r2SCAN run on Heusler Cu2TiIn (Fm-3m), r2SCAN structure finished: ρ₀λ figure of merit in the constant-mean-free-path approximation = 12.4 ×10⁻¹⁶ Ω m²
r2SCAN with spin–orbit coupling run on trigonal ZrCu2P2 (P-3m1, trigonal), relaxed using the r2SCAN functional finished: ρλ along the a axis at constant λ = 51.6 ×10⁻¹⁶ Ω m², (ρ₀λ)_c, constant mean free path = 31.5 ×10⁻¹⁶ Ω m², ρ·λ (constant-MFP model, with ρ taken as 3/Tr σ) = 42.6 ×10⁻¹⁶ Ω m²
PBEsol run on rock-salt ZrN (remark: not checked against measurements) finished: ρ₀λ figure of merit in the constant-mean-free-path approximation = 6.58 ×10⁻¹⁶ Ω m²
r2SCAN run on CsCl-type LaTl (Pm-3m, cubic), relaxed using the r2SCAN functional finished: ρ₀λ figure of merit in the constant-mean-free-path approximation = 24.5 ×10⁻¹⁶ Ω m²